Simulation summary

At the r2SCAN meta-GGA level, SrZrNbIr2 [I-4m2] shows a bulk modulus of 132 GPa.